First-principles data

yttrium aluminum oxide (YAlO3) [No. 155] was studied in LDA (remark: doubtful), where its hole mass (harmonic mean over directions) equals 1.713 m_e.
WO3 [P4/nmm] (+2.25% uniaxial strain along [001], other dimensions held) was studied in PW91 (remark: doubtful), where its hole mass (harmonic mean over directions) equals 1.622 m_e.